First-principles data

At the DFT (r2SCAN) level, a neutral arsenic monovacancy in Hf₆GeAs₂ in P31m (27 atoms per supercell) shows a mean radial shift ⟨Δr⟩ of the defect's first neighbours (negative if inward) of -0.020 Å and a maximum host-atom displacement of 0.239 Å.